Computed values

r2SCAN+rVV10 run on clean (111) facet of Rh, tricarbonyl(trimethylenemethane)ruthenium adsorbed on a full inhibitor layer of aniline (bound by aniline → C6H6N* + ½ H2; 3.0 per nm²), in-plane cell area 0.99 nm² (remark: not checked against measurements; r2SCAN+rVV10's magnetism here may be an artefact) finished: adsorption energy of the intact molecule, negative when bound = -0.80 eV
r2SCAN+rVV10 run on AlN(0001), with NH2 on three in four of the top Al atoms and NH3 on the rest, carrying the product of N-H* + Ru(acac)2(CO)2 → N-Ru(acac)(CO)2* + Hacac, reaction Ru(acac)(CO)2* + H2 → RuH(CO)2* + Hacac, in-plane cell area 1.00 nm² (remark: the polar slab has an unscreened field; the precursor's own reaction is doubtful) finished: H–O separation at the saddle point for the bond that forms = 1.51 Å, Ru–H separation at the saddle point for the bond that forms = 1.70 Å, H-H distance at the transition state, for a bond that the reaction breaks = 0.90 Å, Ru-O interatomic distance at the TS geometry (shorter of two bonds broken in the reaction) = 3.23 Å, ruthenium–oxygen distance in the transition state for the longer of the two such bonds broken in the reaction = 3.82 Å, lower bound on the imaginary frequency of the transition state = 325 cm⁻¹
transition-state theory on r2SCAN+rVV10 run on bare NiSi(010), in the setting Pnma, whose b is the shortest axis, reaction [C4H9S]* + MoCl5 → Cl* + [C4H9S]MoCl4 at a full inhibitor layer of butanethiol (bound by BuSH → C4H9S* + H*; 4.4 per nm²), 1.13 nm² cell, gas at 10 Pa (remark: not checked against measurements; each molecule is taken to wait as the bound ion; from a constrained structure, not a true saddle; other bonds change too; the adsorbed precursor is ionized, so this holds only at about one per cell; the products lie above the transition state; the slab has a lower form; with estimated vibrations) finished: log10 of the net rate per site in s⁻¹ at 250 °C, ignoring competing reactions = -0.2, log10 of the net rate per site in s⁻¹ at 400 °C, ignoring competing reactions = 1.2, log10 of the net rate per site in s⁻¹ at 550 °C, ignoring competing reactions = 0.9
r2SCAN+rVV10 run on hydroxylated monoclinic ZrO2(-111), with 4.5 bridging OH per nm², carrying the product of Ru(dmbd)(CO)3 → Ru(dmbd)(CO)2* + CO, reaction Ru(dmbd)(CO)2* + H2 → Ru(dmbd)(CO)2(H2) (which leaves the surface), in-plane cell area 1.33 nm² finished: transition-state Bader charge of the reacting O atom = -1.27 e, transition-state Bader charge of the reacting Ru atom = 0.80 e